Simulation summary

With PET-MAD-S 1.6 (machine-learned potential), we obtain for rhombohedral Pb5S4Se (R-3m) an elastic constant C44 of 41.31 GPa, a ν (Hill average) of 0.292, a longitudinal wave velocity of the polycrystalline aggregate of 3.444 km/s, a speed of sound (shear waves, polycrystal) of 1.867 km/s and a Debye temperature ΘD from the average sound velocity of 205.9 K. With HSEsol, we obtain for Sc3AlN4 (R-3m) a computed energy band gap of 1.2 eV. With r²SCAN+D3(BJ)-ATM, we obtain for monoclinic Ga3AlAs2P2 (010) (Cm) (7.9 Å film) a valence band maximum below the vacuum level of 5.5 eV. Calculations on hexagonal SnGe (11-20) (P63mc) (6.5 Å film, hydrogen-capped) with PW91 yield a surface energy referenced to the bulk and molecular H2 of 0.303 J m-2.